Calculated properties

transition-state theory on HSE06-D3(BJ)//r2SCAN+rVV10 with a ωB97M-V cluster correction gives the etch step (*Si)(*SiH)2SiH + HBr(g) → (*SiH)2SiHBr + *SiH (HBr breaking the Si-Si back bond) on Si(110), with one H on each top Si atom (1.25 nm² cell) (remark: r2SCAN+rVV10 missed its lab check on barriers) a common logarithm of the rate in s⁻¹ per empty site for crossing the barrier from the gas at 1 Torr and 25 °C of -34.2, a common logarithm of the rate in s⁻¹ per empty site for crossing the barrier from the gas at 1 Torr and 250 °C of -18.2, a common logarithm of the rate in s⁻¹ per empty site for crossing the barrier from the gas at 1 Torr and 600 °C of -9.6 and a log₁₀ of the surface reaction rate constant k (s⁻¹) from the adsorbed state at 25 °C of -27.0.
transition-state theory on ωB97M-V//r2SCAN+rVV10 with a CCSD(T) cluster correction gives the reaction O-SiH(NMe2)2* + H2O → O-SiH(NMe2)(OH)* + HNMe2 (co-reactant's ligand exchange; following O-H* + SiH(NMe2)3 → O-SiH(NMe2)2* + HNMe2; the grafted Si is bonded to one O of the surface) on α-cristobalite SiO2(101) with 4.9 single silanols per nm² (1.63 nm² cell) (remark: r2SCAN+rVV10 missed its lab check on barriers; a higher saddle may lie on the way) a lg(r/s⁻¹) per free surface site, gas → TS, 1 Torr, 100 °C of -3.1, a lg(r/s⁻¹) per free surface site, gas → TS, 1 Torr, 200 °C of -2.2, a lg(r/s⁻¹) per free surface site, gas → TS, 1 Torr, 300 °C of -1.7, a lg(r/s⁻¹) per free surface site, gas → TS, 1 Torr, 400 °C of -1.3, a log10 k (s⁻¹) for barrier crossing from the adsorbed state, 100 °C of -0.4 and a log10 k (s⁻¹) for barrier crossing from the adsorbed state, 200 °C of 2.2.